Calculated properties

* Sc4AgAl3 in P4/mmm: r²SCAN mean atomic volume 19 Å³ per atom
* C8H9N5O2S in P-1: r2SCAN+rVV10 conduction-band effective mass 17° off the ac-plane normal 3.7 m_e, me* (27° from [10−1]) 8.3 m_e, me* (10° from [1−11]) 21 m_e